When a (010) slab of Al2 Cu1 (P2₁/m) (7.0 Å thick) is calculated with r2SCAN+D4, the work function is 4.19 eV. We ran DFT-LDA on a (100) slab of Al2 Ni3 (Fdd2) (8.4 Å thick) and found that its work function is 5.00 eV. When La-site Sr (Sr_La) in monoclinic lanthanum tantalate (sublattice concentration 1/4) is calculated with r2SCAN meta-GGA, the lattice constant a is 7.633 Å, the lattice constant b is 5.644 Å, the lattice constant c is 7.833 Å, the mean distance from the doped site to its 8 nearest neighbours is 2.613 Å and the change in volume per atom is 0.634 %. When Pd-site Ni (Ni_Pd) in Ba1 Ca3 Pd1 (Pm3̄m) (sublattice concentration 1/8) is calculated with GGA-PBEsol, the substitution energy is 1.36 eV. When Hg-site Cd (Cd_Hg) in Hg2 Rh1 (P4/mmm) (sublattice concentration 1/16) is calculated with GGA-PBEsol, the density of states within about 0.4 eV of the Fermi level is 0.413 states/eV per atom. When Co substituting for Zr in c-Zr3N4 (I-43d) (1 in 12) is calculated with HSE06 hybrid DFT, the computed gap between filled and empty levels is 0.000 eV. We ran r2SCAN+D3(BJ) on Sn-site In (In_Sn) in Ag1 Cu1 Sn1 Te4 Zn1 (I4̄) (sublattice concentration 1/4) and found that its computed gap between filled and empty levels is 0.000 eV. We ran vdW-DF3-opt1 on the (111) surface of K2Pt (Fm-3m) (8.6 Å film) and found that its computed smallest direct gap is 1.194 eV.